Calculated properties

isolated Mg adatom at the A-type step (square microfacet) of Pd(111) / PBEsol / first-neighbour Pd distance at the step foot 2.59 Å / net Bader charge at the bottom of the step 1.41 e / unsigned Hirshfeld atomic spin moment at the foot of the step 0.00 μB